Crystal	Method	Remark	Result
Se_ad on free-standing ML 2H-WSe2 at 2% tensile biaxial strain	r²SCAN+rVV10	not checked against measurements	E^f[X^0] with μ_Se fixed at bulk elemental Se 1.41 eV; neutral defect formation energy (W-rich) 2.20 eV; neutral defect formation energy (Se-rich) 1.41 eV
Y on Mo's site in free-standing monolayer 2H-MoS2	r²SCAN+rVV10	not checked against measurements	neutral defect formation energy referenced to hcp Y and bcc Mo 0.93 eV
substitutional S on the Te site in freestanding 2H-MoTe2 monolayer	DFT-HSE06	not checked against measurements	formation energy when neutral (from α-S and solid Te) -0.84 eV
interstitial Se inside the layer in free-standing monolayer 2H-MoSe2	rev-vdW-DF2	the same atoms are lower as another defect; not checked against measurements	E^f[X^0] with μ_Se fixed at bulk elemental Se 5.29 eV; neutral defect formation energy (Mo-rich) 6.21 eV; neutral defect formation energy (Se-rich) 5.29 eV
substitutional Ni on the W site in freestanding 2H-WS2 monolayer	DFT-HSE06	a hybrid suits the metal reservoir poorly; a lower bound, as the guest's own compounds aren't counted; not checked against measurements	ΔE_f, neutral charge state, W-rich, Ni supplied by fcc Ni 4.77 eV; ΔE_f, neutral charge state, S-rich, Ni supplied by fcc Ni 2.03 eV
intralayer interstitial Ti in free-standing monolayer HfS2 (1T phase)	rev-vdW-DF2	depends on the cell's size; a carrier spreads over the cell; the same atoms are lower as another defect; not checked against measurements	neutral defect formation energy (hcp titanium reference) 1.47 eV
Sn on B's site in free-standing monolayer h-BN	rev-vdW-DF2	depends on the cell's size; not checked against measurements	formation energy when neutral (from α-Sn and α-B) 5.78 eV
Be-for-In substitution in a freestanding monolayer of InSe	rev-vdW-DF2	a lower bound, as the guest's own compounds aren't counted; not checked against measurements	defect formation energy in the neutral charge state, In-rich limit, hcp Be reference 0.73 eV; defect formation energy in the neutral charge state, Se-rich limit, hcp Be reference -0.16 eV
an adatom of Sb on free-standing monolayer 1T-HfSe2	r²SCAN+rVV10	not checked against measurements	E^f[X^0] with μ_Sb fixed at bulk elemental Sb 2.26 eV
platinum adatom on free-standing single-layer 1T-SnS2	DFT-HSE06	a hybrid suits the metal reservoir poorly; not checked against measurements	formation energy of the neutral defect relative to bulk fcc Pt 0.68 eV
Zr-substitutional Hf in freestanding ML 1T-ZrSe2	DFT-HSE06	a lower bound, as the guest's own compounds aren't counted; not checked against measurements	defect formation energy in the neutral charge state, Zr-rich limit, hcp Hf reference 0.06 eV; defect formation energy in the neutral charge state, Se-rich limit, hcp Hf reference -4.65 eV
Pt-substitutional Se in freestanding ML 1T-PtSe2	r²SCAN+rVV10	depends on the cell's size; not checked against measurements	formation energy when neutral (from solid Se and fcc Pt) 1.78 eV; neutral defect formation energy (Pt-rich) 2.31 eV; neutral defect formation energy (Se-rich) 0.71 eV
Mo adatom, S side, on free-standing monolayer Janus 2H-MoSSe	DFT-HSE06	the same atoms are lower as another defect; not checked against measurements	E_form (neutral, bcc Mo reference) 4.35 eV
As-for-S substitution in a freestanding monolayer of GaS	rev-vdW-DF2	a lower bound, as the guest's own compounds aren't counted; not checked against measurements	defect formation energy in the neutral charge state, Ga-rich limit, elemental solid As reference 0.80 eV; defect formation energy in the neutral charge state, S-rich limit, elemental solid As reference 2.08 eV